PtSeTe (space group P3m1) by PBE+D3(BJ) -> density of states within about 0.2 eV of the Fermi level 0.336 states/eV per atom, mean Fermi velocity 5.388 10⁵ m/s, shear modulus (Hill average) 41.34 GPa, Young's modulus (Hill average) 104.8 GPa, elastic constant C11 174.5 GPa, elastic constant C12 59.84 GPa